Simulation summary

Sc8CP3Te3 (R-3m); r²SCAN; colour CIELAB (L*): 61; colour CIELAB (a*): 0.00; colour CIELAB (b*): -7; colour CIELAB (C*): 7